Calculated properties

formula & space group & theory & result \\
\hline
SrPb2O2Cl2 & C2/m & r2SCAN+rVV10 & effective electron mass at 8° to the a direction 0.51 m₀; electron effective mass along [010] 0.55 m₀; electron m* at 8° relative to the a–b plane normal 0.91 m₀ \\
LaSbS3 & Pnma & r²SCAN & electron effective mass along [010] 0.35 m₀; effective electron mass in the c direction 0.90 m₀; electron effective mass along [100] 1.5 m₀ \\
RbNaSnF6 & P-31c & r²SCAN & me* in the ab plane 0.72 m₀; effective electron mass in the c direction 0.78 m₀ \\
LiCrF4 & P21/c & r2SCAN+U & effective electron mass in the c direction 1.9 m₀; electron effective mass along [010] 2.2 m₀ \\
RbSF5 & Pnma & r²SCAN & electron effective mass along [100] 1.1 m₀; electron effective mass along [010] 1.6 m₀; effective electron mass in the c direction 2.2 m₀ \\
AgNi2AsO6 & R3 & r2SCAN+U & me* in the ab plane 6.7 m₀; effective electron mass in the c direction 26 m₀ \\
RbLiRhF6 & P312 & r²SCAN & me* in the ab plane 14 m₀ \\
Cs2UCl6 & P-3m1 & r2SCAN+U & me* in the ab plane 9.6 m₀ \\